{"formula": "the reaction cyclo[CCH(O)CCHCHCH]* → CCHCHCHCCHO* on Mo(111)", "xc": "optB88-vdW//rev-vdW-DF2", "remark": "not checked against measurements", "reaction energy relative to isolated adsorbed species, without coadsorbate interactions [eV]": -0.36}
{"formula": "the reaction Ru(CH2CHCHCH)(CO)3* → Ru(CO)3* + CH2CHCHCH* on Ru(0001)", "xc": "r²SCAN+rVV10//rev-vdW-DF2", "remark": "this method puts whole depositions too far uphill", "reaction energy relative to isolated adsorbed species, without coadsorbate interactions [eV]": -0.13}